Simulation summary

rhombohedral NiGa32As32 in R3m
functional: HSE06
calculated VBM–CBM gap: 1.01 eV